Calculated properties

an O vacancy with 2 N in place of 2 O beside it near the interface of amorphous SiO2 on amorphous InGaZnO4, 3.3 Å into the amorphous InGaZnO4 from interface 1 by HSE (remark: one site in one model; includes a wider rearrangement of the stack; a lower structure may be missing; an unsure charge correction; not checked against measurements) => passivation reaction energy (negative if exothermic) exchanging atoms with N2 molecules and O2 molecules, Fermi level at mid-gap of amorphous InGaZnO4 4.09 eV